{"compound": "BN", "space_group": "F-43m, #216", "system": "O–vacancy complex (O_N–V_B), charge +1, spin 3/2, about C3v symmetry", "method": "r2SCAN on HSE06 geometries", "remark": "a state with opposed spins is lower; not HSE06's ground state", "spin population summed over all B atoms [electrons]": -0.07, "spin population summed over all N atoms [electrons]": 3.01, "spin population summed over all O atoms [electrons]": 0.06}
{"compound": "4H-SiC", "system": "B–Mg complex (B_C–Mg_Si), 4H polytype, charge 0, spin 1/2, on the hexagonal site of Si and the quasi-cubic site of C, about C1 symmetry", "method": "HSE06", "remark": "this charge is never the stable one", "spin population summed over all B atoms [electrons]": 0.01, "spin population summed over all C atoms [electrons]": 0.92, "spin population summed over all Mg atoms [electrons]": 0.04, "spin population summed over all Si atoms [electrons]": 0.03}